Simulation summary

| crystal | system | functional | remark | slab HOMO energy vs. vacuum before the reaction step [eV] | slab LUMO energy vs. vacuum before the reaction step [eV] | slab HOMO energy vs. vacuum after reaction, with any gas-phase product removed [eV] | vacuum-referenced energy of the slab's lowest unoccupied state after reaction and desorption of any volatile product [eV] |
|---|---|---|---|---|---|---|---|
| dimerized Si(100)-(2×1) with one terminal Si-H bond per dimer atom | etch step (*Si)2(*SiH)SiH + H2O2(g) → (*Si)(*SiH)SiH(OH) + *Si(OH) (H2O2 breaking the Si-Si back bond; biaxially strained by +2%), 1.23 nm² cell | r²SCAN+rVV10 | its k-points omit Γ, so the gap may be too wide | -5.44 | -3.79 | -5.21 | -3.41 |